First-principles data

Task: estimate the r²SCAN+rVV10 result for the etch step (*N)3Si(NH2) + HF(g) + HF(g) → (*N)2SiF(NH2) + *NH + HF(g) (HF breaking the Si-N back bond, with a second HF as the proton's relay) on β-Si3N4(10-10) with 4.5 NH2 and 4.5 NH per nm² (1.32 nm² cell) (remark: not checked against measurements; a better way to the gas may need less).
Answer: desorption energy E_des of the volatile product 0.96 eV

Task: estimate the rev-vdW-DF2//r²SCAN+rVV10 result for the reaction SnH2* → Sn* + H2(g) (elimination from an adsorbed fragment; the group's H leaves with one of its own H atoms) bridging neighbouring atoms of two dimers in one row (Si and Si) on otherwise saturated H/Si(001)-(2×1) surface (simulation cell of area 2.36 nm²) (remark: not checked against measurements; includes a rearrangement after desorption).
Answer: volatile by-product desorption energy -0.32 eV

Task: estimate the rev-vdW-DF2//r²SCAN+rVV10 result for the etch step *TaCl3 + *Cl → TaCl4(g) (the Ta is an adatom, and takes Cl from the terrace) on Cl-covered Ta(110) (4.9 Cl atoms per nm² on the terrace) (cell area 1.23 nm²) (remark: not checked against measurements; the open-shell product is less sure; the product is barely a minimum).
Answer: ΔE_des of the gaseous product 3.94 eV

Q: What does HSE06-D3(BJ)//r²SCAN+rVV10 give for the etch step *NH2 + *NH → *N + NH3(g) (NH3 forming from NH2 and a neighbouring NH; once the site has reacted with 3 HF) on bare GaN(10-10) (0.99 nm² cell) (remark: not checked against measurements; a better way to the gas may need less)?
A: The desorption energy E_des of the volatile product is 1.93 eV.

Task: estimate the r²SCAN+rVV10 result for the etch step (*O)3Si(OH) + H2O(g) + H2O(g) → (*O)2Si(OH)2 + *OH + H2O(g) (H2O breaking the Si-O back bond, with a second H2O as the proton's relay) on amorphous SiO2 with 4.1 OH per nm² (at the Si that starts bonded to O at 1.60, O at 1.63, O at 1.64 and O at 1.64 Å, whose 1.64 Å bond breaks, 1.45 nm² cell) (remark: not checked against measurements; a better way to the gas may need less; one patch of a glass that a learned potential made; one site of one small amorphous model; the surface is metastable, as it has a lower form).
Answer: desorption energy E_des of the volatile product 0.42 eV

Task: estimate the r²SCAN+rVV10 result for the reaction SiH4(g) + Cl* → SiH3* + HCl(g) (exchange with a surface group; the two bonds swap partners) at a surface Ge atom next to Ge on Cl-covered Si(001)-2×1 (surface supercell of 2.36 nm²) (remark: not checked against measurements; includes a rearrangement after desorption; other bonds change too).
Answer: energy of desorption of the gaseous product -0.11 eV

Q: What does ωB97M-V//r²SCAN+rVV10 give for the reaction O-H* + AlEt3 → O-AlEt2* + C2H6 (first ligand exchange) on hydroxylated m-HfO2(-111) with 2.3 terminal and 2.3 bridging OH groups per nm² (surface supercell of 1.31 nm²) (remark: not checked against measurements; includes a rearrangement after desorption; other bonds change too)?
A: The energy of desorption of the gaseous product is -0.52 eV.

Task: estimate the rev-vdW-DF2//r²SCAN+rVV10 result for the reaction O-H* + SnI4 → O-SnI3* + HI (first ligand exchange) on hydroxylated rutile-phase SnO2(110) bearing 4.7 terminal and 4.7 bridging OH groups per nm² (surface supercell of 1.29 nm²) (remark: not checked against measurements; includes a rearrangement after desorption; other bonds change too; sensitive to the slab's thickness).
Answer: energy of desorption of the gaseous product -0.15 eV

Task: estimate the r²SCAN+rVV10 result for the reaction Ru(cymene)(chd) → Ru(cymene)* + chd (Ru(cymene)(chd) = (1,3-cyclohexadiene)(p-cymene)ruthenium) on amorphous Al2O3 surface with an OH density of 7.2 nm⁻² (supercell area of 1.11 nm²) (remark: not checked against measurements; one patch of a glass that a learned potential made; other bonds change too; the adsorbed product is no minimum; the slab has a lower form).
Answer: energy required to desorb the gaseous product 0.99 eV

Q: What does r²SCAN+rVV10 give for the etch step *TiF + *O + HF(g) + HF(g) → *TiF-F + *O-H + HF(g) (HF splitting its H-F bond over TiF and O, with a second HF as the proton's relay) on fluorinated rutile TiO2(110), with 5.2 terminal F and 5.2 bridging F per nm² (1.15 nm² cell) (remark: not checked against measurements; a better way to the gas may need less; sensitive to the slab's thickness; the surface is metastable, as it has a lower form)?
A: The ΔE_des of the gaseous product is 0.42 eV.

Q: What does rev-vdW-DF2//r²SCAN+rVV10 give for the etch step *NbF2 + *F → NbF3(g) (the Nb is an adatom, and takes F from the terrace) on F-covered Nb(110) (7.3 F atoms per nm² on the terrace) (cell area 1.23 nm²) (remark: not checked against measurements; a structure isn't fully relaxed; the open-shell product is less sure)?
A: The desorption energy of the gas-phase product from its most stable adsorbed configuration found is 3.34 eV.

Task: estimate the HSE06-D3(BJ)//r²SCAN+rVV10 result for the reaction O-H* + SiH3(NiPr2) → O-SiH3* + HNiPr2 (first ligand exchange) on Ge(100) (2×1) dimer surface, one OH and one H per dimer, OH on the same-side atom of successive dimers (surface supercell of 1.28 nm²) (remark: not checked against measurements; includes a rearrangement after desorption; the by-product is still bonded).
Answer: energy of desorption of the gaseous product -0.11 eV

Task: estimate the rev-vdW-DF2//r²SCAN+rVV10 result for the ligand transfer F* + SiHCl(CH3)2 → Cl* + SiHF(CH3)2, which hands Cl to a top La atom (originally bonded to 9 F) on LaF3(0001) slab (cell area 1.33 nm²) (remark: not checked against measurements; includes a rearrangement after desorption).
Answer: ΔE_des of the gaseous product -0.30 eV

Q: What does r²SCAN+rVV10 give for the reaction NH3(g) + CH3* → NH2* + CH4(g) (exchange with a surface group; the molecule's H atom bonds to the surface group's C atom, and the rest of the molecule stays on the surface) at a surface Ga atom on Al-substituted GaN(0001) (one Al at the closest equivalent top-layer position with no bond to the reaction site, surface otherwise H-covered) (θ(H) = 3/4, H adsorbed on a neighbouring Ga atom, in-plane cell area 1.05 nm²) (remark: not checked against measurements; includes a rearrangement after desorption)?
A: The energy of desorption of the gaseous product is -0.14 eV.

Task: estimate the r²SCAN+rVV10 result for the etch step *RhBr + *Br → RhBr2(g) (the Rh is an adatom, and takes Br from the terrace) on Rh(111) with 4.0 Br per nm² on its terrace (0.99 nm² cell) (remark: not checked against measurements; r2SCAN+rVV10's magnetism here may be an artefact; the open-shell product is less sure).
Answer: ΔE_des of the gaseous product 4.59 eV and desorption energy of the gas-phase product from its most stable adsorbed configuration found 4.68 eV

Task: estimate the RPBE//r²SCAN+rVV10 result for the etch step *Ga + *AsH + HF(g) + HF(g) → *Ga-F + *AsH-H + HF(g) (HF splitting its H-F bond over Ga and AsH, with a second HF as the proton's relay) on GaAs(110), with one OH on each top Ga and one H on each top As (cell area 1.35 nm²) (remark: not checked against measurements; a better way to the gas may need less; the surface is metastable, as it has a lower form).
Answer: ΔE_des of the gaseous product 0.13 eV